| crystal | system | functional | remark | Ga 1s binding energy shift in the initial-state approximation, relative to the Ga mean in the pristine film [eV] | initial-state contribution to the Ga 1s binding energy shift, referenced to the same atom with no defect present [eV] |
|---|---|---|---|---|---|
| InGaZnO$_{4}$ in the amorphous phase | Ga atom (bonded to 4 O; 2.66 Å from the defect) at interstitial H (charge -1; as a hydroxyl; nearest metals Ga at 2.3 Å, Ga at 2.4 Å, Ga at 2.7 Å, Zn at 2.7 Å and Zn at 2.7 Å) | r2SCAN | not checked against measurements; a learned potential made the glass; the structure isn't a minimum in HSE06; it may ionize in a larger cell; metals trap two of the electrons, and in HSE06 such forms are almost never as stable as charge +1; includes a lasting rearrangement of the glass; without the cell's charged background, about 0.2 eV higher per unit of positive charge; with the core hole its sign may differ | 0.31 | 0.20 |
| Ga$_{2}$O$_{3}$ in the amorphous phase | Ga atom (bonded to 4 O; 3.23 Å from the defect) at an O vacancy holding two H (charge +2; as one H on metal and a hydroxyl; the missing O was bonded to 3 Ga; nearest metals Ga at 1.8 Å, Ga at 1.9 Å, Ga at 2.4 Å, Ga at 3.1 Å and Ga at 3.5 Å) | r2SCAN | not checked against measurements; a learned potential made the glass; without the cell's charged background, about 0.2 eV higher per unit of positive charge; with the core hole its sign may differ | 0.00 | 0.04 |